GGA-PBEsol gives an indium adatom on zirconium (0001) a shortest interatomic distance to Zr at the equilibrium adsorption site (lowest in energy) of 2.98 Å, a had at the global-minimum site (zero at the clean surface's outermost atom) of 2.31 Å and an unsigned Hirshfeld spin moment of the adatom in its ground-state adsorption site of 0.00 Bohr magnetons.